crystal, system, theory, remark, result
non-crystalline Al2O3 layer over a non-crystalline InGa3Zn2O8 underlayer, "O vacancy (charge 0; 1.2 Å into the amorphous Al2O3 from the interface; nearest its centre are Al at 1.4 Å, Al at 1.5 Å and O at 2.2 Å) in a stack", PBEsol on HSE06 geometries, atoms' shifts narrowly missed their lab check; one small model of the interface; includes a wider rearrangement of the stack; atoms move off their sites, "initial-state contribution to the defect-induced O 1s binding-energy shift of an atom 2.9 Å from the defect's center 0.11 eV; initial-state contribution to the defect-induced Zn 2p binding-energy shift of an atom 2.9 Å from the defect's center -0.23 eV; initial-state ΔBE(O 1s) due to the defect (single atom, lower ΔBE of 2 site types 3.1 Å from defect center) -0.40 eV; defect-induced ΔEB(O 1s) (initial state, one atom 3.1 Å from the defect center, higher of 2 distinct values there) 0.39 eV; initial-state contribution to the defect-induced Al 2p binding-energy shift of an atom 3.2 Å from the defect's center 0.16 eV; initial-state contribution to the defect-induced O 1s binding-energy shift of an atom 3.2 Å from the defect's center -0.02 eV"
amorphous HfO2 on amorphous InGaZn4O7, "O vacancy (charge +2; 3.1 Å into the amorphous HfO2 from the interface; nearest its centre are O at 1.4 Å, Hf at 1.9 Å and O at 2.2 Å) in a stack", PBEsol on HSE06 geometries, atoms' shifts narrowly missed their lab check; one small model of the interface; includes a wider rearrangement of the stack, "initial-state contribution to the defect-induced O 1s binding-energy shift of an atom 1.4 Å from the defect's center 0.83 eV; initial-state contribution to the defect-induced Hf 4f binding-energy shift of an atom 1.9 Å from the defect's center 0.15 eV; initial-state ΔBE(O 1s) due to the defect (single atom, lower ΔBE of 2 site types 2.2 Å from defect center) 0.34 eV; defect-induced ΔEB(O 1s) (initial state, one atom 2.2 Å from the defect center, higher of 2 distinct values there) 0.44 eV; initial-state contribution to the defect-induced Zn 2p binding-energy shift of an atom 2.3 Å from the defect's center 0.56 eV; initial-state contribution to the defect-induced Hf 4f binding-energy shift of an atom 2.3 Å from the defect's center 0.27 eV"
amorphous Al2O3 on amorphous In3GaZn2O8, "O vacancy (charge +2; 0.4 Å into the amorphous Al2O3 from the interface; nearest its centre are O at 1.8 Å, Zn at 1.9 Å and Al at 2.4 Å) in a stack", PBEsol on HSE06 geometries, atoms' shifts narrowly missed their lab check; one small model of the interface; includes a wider rearrangement of the stack, "defect-induced ΔEB(O 1s) (initial state, one atom 2.7 Å from the defect center, higher of 2 distinct values there) 0.65 eV; initial-state contribution to the defect-induced O 1s binding-energy shift of an atom 2.8 Å from the defect's center 0.48 eV; initial-state contribution to the defect-induced O 1s binding-energy shift of an atom 2.9 Å from the defect's center 0.41 eV; initial-state contribution to the defect-induced Al 2p binding-energy shift of an atom 3.0 Å from the defect's center 0.56 eV; initial-state contribution to the defect-induced Al 2p binding-energy shift of an atom 3.2 Å from the defect's center 0.46 eV; initial-state ΔBE(O 1s) due to the defect (single atom, lower ΔBE of 2 site types 3.2 Å from defect center) 0.30 eV"
model 2 of an amorphous SiO2 film on amorphous InGaZnO4, "O vacancy with added N (charge +5; 2.8 Å into the amorphous InGaZnO4 from the interface; nearest its centre are N at 0.0 Å, O at 1.2 Å and O at 1.2 Å) in a stack", PBEsol on HSE06 geometries, atoms' shifts narrowly missed their lab check; one small model of the interface; includes a wider rearrangement of the stack; an unsure alignment; atoms move off their sites; the defect has rebonded away from its first site, "defect-induced ΔEB(O 1s) (initial state, one atom 2.8 Å from the defect center, higher of 2 distinct values there) 1.25 eV; initial-state contribution to the defect-induced O 1s binding-energy shift of an atom 2.9 Å from the defect's center 1.06 eV; initial-state ΔBE(O 1s) due to the defect (single atom, lower ΔBE of 2 site types 3.0 Å from defect center) 0.08 eV; defect-induced ΔEB(O 1s) (initial state, one atom 3.0 Å from the defect center, higher of 2 distinct values there) 1.29 eV; initial-state contribution to the defect-induced Ga 2p binding-energy shift of an atom 3.1 Å from the defect's center 0.83 eV; initial-state contribution to the defect-induced O 1s binding-energy shift of an atom 3.3 Å from the defect's center 0.52 eV"
SiO2/GaN(1-100) stack, "O vacancy (charge +2; 1.4 Å into the amorphous SiO2 from the interface; nearest its centre are Si at 2.2 Å, O at 2.3 Å and O at 2.3 Å) in a stack", PBEsol on HSE06 geometries, atoms' shifts narrowly missed their lab check; one small model of the interface, average initial-state O 1s BE shift due to the defect for 2 atoms 3.3 Å from its center 0.73 eV; initial-state contribution to the defect-induced Ga 2p binding-energy shift of an atom 3.6 Å from the defect's center 0.82 eV; initial-state contribution to the defect-induced Ga 2p binding-energy shift of an atom 3.8 Å from the defect's center 1.20 eV; initial-state contribution to the defect-induced Si 2p binding-energy shift of an atom 3.8 Å from the defect's center 0.61 eV
SiO2 film on the Si(001) substrate in model 3, "Si dangling bond (backed by three Si, a centre of the Pb family) with B in place of the Si (charge -1; spin moment 1 μB; 1.1 Å into the Si from the interface; nearest its centre are B at 0.0 Å, Si at 1.9 Å and Si at 2.0 Å) in a stack", PBEsol on HSE06 geometries, atoms' shifts narrowly missed their lab check; one small model of the interface, initial-state contribution to the defect-induced O 1s binding-energy shift of an atom 4.2 Å from the defect's center -0.30 eV
nitrided SiO2 on 4H-SiC(11-20), "C on Si's site (charge 0; 0.9 Å into the 4H-SiC from the interface; nearest its centre are C at 0.0 Å, O at 1.4 Å and N at 1.5 Å) in a stack", PBEsol on HSE06 geometries, atoms' shifts narrowly missed their lab check; one small model of the interface, "initial-state contribution to the defect-induced O 1s binding-energy shift of an atom 1.4 Å from the defect's center 0.41 eV; initial-state contribution to the defect-induced N 1s binding-energy shift of an atom 1.5 Å from the defect's center 0.42 eV; initial-state contribution to the defect-induced N 1s binding-energy shift of an atom 1.6 Å from the defect's center 0.43 eV; initial-state contribution to the defect-induced C 1s binding-energy shift of an atom 1.6 Å from the defect's center 0.63 eV; defect-induced ΔEB(Si 2p) (initial state, one atom 2.8 Å from the defect center, 3rd highest of 3 distinct values there) -0.07 eV; initial-state Si 2p core-level shift (CLS) in binding energy due to the defect for a single atom at 2.8 Å from its centre (2nd highest in value of 3 inequivalent sites there) 0.03 eV"
amorphous Al2O3/monolayer WSe2 stack, "O dangling bond (backed by two Al) (charge -1; 1.3 Å into the amorphous Al2O3 from the interface; nearest its centre are O at 0.0 Å, Al at 1.7 Å and Al at 1.7 Å) in a stack", PBEsol on HSE06+D3(BJ) geometries, atoms' shifts narrowly missed their lab check; one small model of the interface, "initial-state contribution to the defect-induced O 1s binding-energy shift of an atom 0.0 Å from the defect's center -2.84 eV; initial-state ΔBE(Al 2p) due to the defect (single atom, lower ΔBE of 2 site types 1.7 Å from defect center) -1.09 eV; defect-induced ΔEB(Al 2p) (initial state, one atom 1.7 Å from the defect center, higher of 2 distinct values there) -0.69 eV; initial-state contribution to the defect-induced O 1s binding-energy shift of an atom 2.6 Å from the defect's center 0.07 eV; initial-state ΔBE(O 1s) due to the defect (single atom, lower ΔBE of 2 site types 2.8 Å from defect center) -0.50 eV; defect-induced ΔEB(O 1s) (initial state, one atom 2.8 Å from the defect center, higher of 2 distinct values there) -0.39 eV"